DFT results

When a Ga atom (bonded to 4 O; 2.46 Å from the defect) at interstitial H (charge -1; as H on metal; nearest metals Zn at 1.5 Å, Ga at 2.5 Å, Ga at 2.7 Å, In at 2.9 Å and Ga at 3.0 Å) in a-InGaZnO4 model prepared by cooling at 3 K/ps is calculated with DFT (r2SCAN) (remark: such values missed their lab check; a learned potential made the glass; usually not the lowest form at this charge; includes a lasting rearrangement of the glass; the sign means little, as η is near 1), the quadrupole coupling C_Q of ⁷¹Ga is 29.4 MHz and the field-gradient asymmetry η is 0.94.

When a Ga atom (bonded to 6 O; to 5 O without the defect; 3.98 Å from the defect) at an O vacancy (charge +2; the missing O was bonded to 3 Ga; nearest metals Ga at 2.1 Å, Ga at 2.4 Å, Ga at 3.0 Å, Ga at 3.2 Å and Ga at 3.5 Å) in Ga2O3 (amorphous) is calculated with HSE06 on r2SCAN geometries (remark: such values missed their lab check; a learned potential made the glass; the structure isn't a minimum in HSE06; includes a lasting rearrangement of the glass), the quadrupole coupling C_Q of ⁷¹Ga is 18.2 MHz.

We ran DFT (r2SCAN) on a Ga atom (bonded to 4 O; 3.43 Å from the defect) at an O vacancy holding one H (charge +1; as H on metal; the missing O was bonded to 3 In and 1 Ga; nearest metals Ga at 1.8 Å, In at 2.4 Å, In at 2.5 Å, In at 2.5 Å and Ga at 3.6 Å) in a-In–Ga–Zn–O with cation ratio In:Ga:Zn = 2:1:2 (remark: such values missed their lab check; a learned potential made the glass) and found that its quadrupole coupling C_Q of ⁷¹Ga is 24.6 MHz and its field-gradient asymmetry η is 0.88.

When a Ga atom (bonded to 4 O at 1.83 to 1.87 Å) in a-In–Ga–Zn–O with cation ratio In:Ga:Zn = 2:1:1 (pristine, quenched model 5) is calculated with r2SCAN with semicore states (remark: such values missed their lab check; a learned potential made the glass), the quadrupole coupling C_Q of ⁷¹Ga is 13.4 MHz.

We ran HSE06 on r2SCAN geometries on a Ga atom (neighbours O at 1.81, 1.85 and 1.86 Å; H at 1.58 Å; nearest metal Ga at 2.98 Å; 1.58 Å from the defect) at an O vacancy holding one H (charge -1; as H on metal; the missing O was bonded to 2 In and 1 Ga; nearest metals Ga at 1.7 Å, In at 2.3 Å, In at 2.4 Å, Ga at 3.1 Å and In at 3.2 Å) in a-InGaO (In:Ga = 1:1) (remark: such values missed their lab check; a learned potential made the glass; metals trap two of the electrons, and in HSE06 such forms are almost never as stable as charge +1) and found that its quadrupole coupling C_Q of ⁷¹Ga is -9.2 MHz and its field-gradient asymmetry η is 0.42.